## trigonal Ti6N in P-31m
r²SCAN results
states at the Fermi level per eV per atom of its element (Ti 3d): 0.81
states at the Fermi level per eV per atom of its element (N 2p): 0.047

## orthorhombic Sn4Ir4Y3 in Immm
r²SCAN results
states at the Fermi level per eV per atom of its element (Y 4d): 0.55
states at the Fermi level per eV per atom of its element (Ir 5d): 0.49
states at the Fermi level per eV per atom of its element (Sn 5s): 0.026
states at the Fermi level per eV per atom of its element (Sn 5p): 0.39

## tetragonal Al5AuFe4 in P4/mmm
r²SCAN results
states at the Fermi level per eV per atom of its element (Fe 3d): 0.72
states at the Fermi level per eV per atom of its element (Au 5d): 0.057
states at the Fermi level per eV per atom of its element (Al 3p): 0.14

## orthorhombic Zn5Co2Y in Immm
r²SCAN results
states at the Fermi level per eV per atom of its element (Y 4d): 0.53
states at the Fermi level per eV per atom of its element (Co 3d): 0.61
states at the Fermi level per eV per atom of its element (Zn 3d): 0.008